DFT results

compound; space group; case; method; result
LaY4Al5; P4/mmm; -; PET-OMat-S (machine-learned potential); formation energy -0.41 eV/atom
tetragonal SrIr₂Ge₂; I4/mmm, no. 139; (1 0 0) face, 8.4 Å film; rVV10; density of states within about 0.2 eV of the Fermi level 0.397 states/eV per atom
orthorhombic NiPt₂AgCu₄; Pmm2, no. 25; -; SevenNet-l3i5 (machine-learned potential); bulk modulus 167 GPa
tetragonal Mg₄Sc₃Ag; P4/mmm, no. 123; (1 1 0) face, 4.9 Å film; HISS; density of states within about 0.2 eV of the Fermi level 0.901 states/eV per atom